compound & symmetry & method & result \\
\hline
SnTi2SiO8 & #35 & SevenNet-0+D3(BJ) (machine-learned potential) & arithmetic mean of the Voigt and Reuss shear moduli 105.8 GPa; Young's modulus E in the Hill approximation 273.8 GPa; VRH Poisson's ratio 0.294; isotropic aggregate VP 8.531 km s⁻¹; transverse elastic wave velocity in the polycrystal 4.606 km s⁻¹; θD^el 703.8 K \\
TiAgAl2 & P4/mmm & SevenNet-0 (machine-learned potential) & arithmetic mean of the Voigt and Reuss shear moduli 25.35 GPa; Young's modulus E in the Hill approximation 69.37 GPa; single-crystal elastic constant C11 114.3 GPa; single-crystal elastic constant C12 63.60 GPa; single-crystal elastic constant C13 79.62 GPa; single-crystal elastic constant C33 119.7 GPa \\